{"compound": "Mg3Si2", "space_group": "P4/mbm, no. 127", "system": "neutral interstitial krypton atom (Kr(i)), 40-atom cell", "method": "DFT-LDA", "density of states within about 0.4 eV of the Fermi level [states/eV per atom]": 0.297}
{"compound": "layered perovskite O4Sr2V", "system": "sodium atom occupying a strontium lattice site (Na(Sr)), 1 in 10", "method": "r²SCAN+D3(BJ)", "density of states within about 0.4 eV of the Fermi level [states/eV per atom]": 0.257, "spin polarisation near the Fermi level [%]": 90.30, "net spin moment of the cell [μB]": 3.949, "largest spin moment on one atom [μB]": 0.724}
{"compound": "AuCo2Si4", "space_group": "R-3m, no. 166", "method": "DFT (PBEsol)", "density of states within about 0.4 eV of the Fermi level [states/eV per atom]": 0.397}
{"compound": "Co2NiAgAl4", "space_group": "Cmmm", "system": "neutral Al-on-Ni antisite, 32-atom cell", "method": "AM05", "density of states within about 0.4 eV of the Fermi level [states/eV per atom]": 0.484}
{"compound": "CuMoO4-III", "system": "carbon atom occupying an oxygen lattice site (C(O)) (next to 2 Cu and 1 Mo), 1 in 16", "method": "OFR2", "remark": "not the ground state", "density of states within about 0.4 eV of the Fermi level [states/eV per atom]": 0.281, "spin polarisation near the Fermi level [%]": -29.16, "net spin moment of the cell [μB]": 1.306, "largest spin moment on one atom [μB]": 0.516}
{"compound": "Cu4LaSc", "space_group": "Cmmm, no. 65", "method": "r²SCAN+rVV10", "density of states within about 0.4 eV of the Fermi level [states/eV per atom]": 0.657}
{"compound": "InIr2Mg", "space_group": "P4/mmm, no. 123", "system": "neutral antisite iridium on the magnesium sublattice (Ir(Mg)), 32-atom cell", "method": "DFT (PBEsol)", "density of states within about 0.4 eV of the Fermi level [states/eV per atom]": 0.420}
{"compound": "Nb5Si6Ti5", "space_group": "Cm, no. 8", "system": "neutral vacancy on the niobium sublattice (V(Nb)) (next to 6 Nb, 5 Si and 4 Ti), 48-atom cell", "method": "DFT-LDA", "density of states within about 0.4 eV of the Fermi level [states/eV per atom]": 0.764}
{"compound": "ScTaCr4", "space_group": "F-43m", "method": "vdW-DF2", "density of states within about 0.4 eV of the Fermi level [states/eV per atom]": 0.718}
{"compound": "Ni6P2Sr", "space_group": "P4/mmm, no. 123", "method": "r2SCAN meta-GGA", "density of states within about 0.4 eV of the Fermi level [states/eV per atom]": 0.974, "spin polarisation near the Fermi level [%]": -28.59, "largest spin moment on one atom [μB]": 0.782}
{"compound": "Al5Ba5In", "space_group": "P-6m2, no. 187", "method": "r²SCAN+D3(BJ)-ATM", "density of states within about 0.4 eV of the Fermi level [states/eV per atom]": 0.614}
{"compound": "PV2", "space_group": "Pnma, no. 62", "system": "hafnium atom occupying a vanadium lattice site (Hf(V)) (13-fold site), 1 in 16", "method": "r²SCAN+SOC", "density of states within about 0.4 eV of the Fermi level [states/eV per atom]": 0.719}
{"compound": "AlB2-type ZrB2", "space_group": "P6/mmm", "method": "TPSS", "density of states within about 0.4 eV of the Fermi level [states/eV per atom]": 0.103}
{"compound": "Ba2Au7Bi", "space_group": "P-4m2", "system": "Cd substituting for Bi, 1 in 4", "method": "r2SCAN meta-GGA", "density of states within about 0.4 eV of the Fermi level [states/eV per atom]": 0.319}
{"compound": "La2Ni3RuSi4", "space_group": "P-4m2, no. 115", "system": "copper atom occupying a nickel lattice site (Cu(Ni)) (4-fold site), 16.7% Cu", "method": "HISS", "density of states within about 0.4 eV of the Fermi level [states/eV per atom]": 0.357}
{"compound": "Fe2Ge3Mn3", "space_group": "P63/mcm, no. 193", "system": "molybdenum atom occupying an iron lattice site (Mo(Fe)), 1 in 8", "method": "HSE06 hybrid DFT", "density of states within about 0.4 eV of the Fermi level [states/eV per atom]": 0.330, "spin polarisation near the Fermi level [%]": -7.57, "net spin moment of the cell [μB]": 63.64, "largest spin moment on one atom [μB]": 4.005}
{"compound": "IrNZr3", "space_group": "Cmcm, no. 63", "system": "neutral antisite zirconium on the iridium sublattice (Zr(Ir)), 30-atom cell", "method": "BLYP", "density of states within about 0.4 eV of the Fermi level [states/eV per atom]": 0.673}
{"compound": "Si6Ti9V", "space_group": "P312, no. 149", "system": "neutral interstitial oxygen atom (O(i)), 32-atom cell", "method": "DFT (PBEsol)", "density of states within about 0.4 eV of the Fermi level [states/eV per atom]": 0.643}
{"compound": "GaN2SnZr4", "space_group": "P-6m2, no. 187", "system": "neutral vacancy on the nitrogen sublattice (V(N)), 32-atom cell", "method": "HSE12s", "density of states within about 0.4 eV of the Fermi level [states/eV per atom]": 0.415}
{"compound": "Ti2AlC MAX phase", "space_group": "P63/mmc", "system": "O substituting for C, 1 in 8", "method": "HSE03", "density of states within about 0.4 eV of the Fermi level [states/eV per atom]": 0.321}
{"compound": "Ti4Fe3Pd", "space_group": "P4/mmm", "system": "neutral Pd vacancy, 32-atom cell", "method": "DFT-LDA", "density of states within about 0.4 eV of the Fermi level [states/eV per atom]": 0.949, "spin polarisation near the Fermi level [%]": 4.98, "net spin moment of the cell [μB]": 0.669, "largest spin moment on one atom [μB]": 0.199}
{"compound": "hexagonal MnCoGe", "space_group": "P63/mmc", "system": "Ir substituting for Co, 1 in 12", "method": "r²SCAN+rVV10", "density of states within about 0.4 eV of the Fermi level [states/eV per atom]": 0.465, "spin polarisation near the Fermi level [%]": -7.98, "net spin moment of the cell [μB]": 51.55, "largest spin moment on one atom [μB]": 3.667}
{"compound": "Ni9SbZn2", "space_group": "P4/mmm, no. 123", "system": "phosphorus atom occupying an antimony lattice site (P(Sb)), 1 in 4", "method": "r²SCAN+rVV10", "density of states within about 0.4 eV of the Fermi level [states/eV per atom]": 0.742, "spin polarisation near the Fermi level [%]": -46.19, "net spin moment of the cell [μB]": 11.95, "largest spin moment on one atom [μB]": 0.531}
{"compound": "K2NbO6Sn", "space_group": "Fm-3m, no. 225", "method": "HSE06 hybrid DFT", "density of states within about 0.4 eV of the Fermi level [states/eV per atom]": 0.405}
{"compound": "Be6NiZn", "space_group": "R-3m, no. 166", "system": "iron atom occupying a beryllium lattice site (Fe(Be)) (next to 10 Be, 1 Ni and 3 Zn), 1 in 24", "method": "r2SCAN meta-GGA", "density of states within about 0.4 eV of the Fermi level [states/eV per atom]": 0.225, "spin polarisation near the Fermi level [%]": -5.21, "net spin moment of the cell [μB]": 2.665, "largest spin moment on one atom [μB]": 2.207}
{"compound": "La3FeAl3Si2", "space_group": "P31m", "system": "Ge substituting for Si, 1 in 6", "method": "HSE06 hybrid DFT", "density of states within about 0.4 eV of the Fermi level [states/eV per atom]": 0.366}
{"compound": "Al11Co", "space_group": "P-3m1, no. 164", "method": "DFT (PBEsol)", "density of states within about 0.4 eV of the Fermi level [states/eV per atom]": 0.480, "spin polarisation near the Fermi level [%]": -8.38, "largest spin moment on one atom [μB]": 0.580}
{"compound": "Ga2SbS4", "space_group": "I4/m", "system": "Ge substituting for Sb, 1 in 4", "method": "LAK", "remark": "doubtful: the average over energy may be far from the value at the Fermi level itself, and can even change the other way", "density of states within about 0.4 eV of the Fermi level [states/eV per atom]": 0.322}
{"compound": "AuCuSi2Y2", "space_group": "P-6m2, no. 187", "system": "neutral vacancy on the copper sublattice (V(Cu)), 24-atom cell", "method": "TM", "density of states within about 0.4 eV of the Fermi level [states/eV per atom]": 0.452}
{"compound": "LaNi2Pd3", "space_group": "P6/mmm, no. 191", "method": "DFT (PBEsol)", "density of states within about 0.4 eV of the Fermi level [states/eV per atom]": 1.046}
{"compound": "RhSnZn", "space_group": "F-43m, no. 216", "method": "r2SCAN meta-GGA", "density of states within about 0.4 eV of the Fermi level [states/eV per atom]": 0.438}
{"compound": "Fe13Si3", "space_group": "Pm-3m, no. 221", "method": "DFT (PBEsol)", "density of states within about 0.4 eV of the Fermi level [states/eV per atom]": 0.949, "spin polarisation near the Fermi level [%]": 17.64, "largest spin moment on one atom [μB]": 2.446}